Task: estimate the PBEsol result for Ca3AlN3 (space group P4/mmm) (+2% uniaxial strain along [001], other dimensions held).
Answer: DOS within ~0.2 eV of E_F 0.362 states/eV per atom, E_strained − E_unstrained 2.732 meV/atom and uniaxial stress σ (positive in tension) 2.734 GPa

Task: estimate the r2SCAN result for SnGe4C (space group I-4m2) (+0.75% biaxial strain in the (001) plane).
Answer: a 3.875 angstrom, c-axis length 16.64 angstrom, density ρ 5.601 g/cm^3, mean NN distance 2.331 angstrom, d_min(C–first shell) 2.198 angstrom and longest C–X distance (X = first-shell neighbor) 2.198 angstrom

Task: estimate the r2SCAN result for NaCaClBr2 (space group Cmcm).
Answer: E_f -2.3 eV/atom

Q: What does B3PW91 give for Cs4K3RbTe4 (space group P-43m) (remark: doubtful: it includes the strain energy of another functional's geometry)?
A: The alloy formation enthalpy from the F-43m parent compounds CsRbTe and CsKTe is 0.402 meV/atom.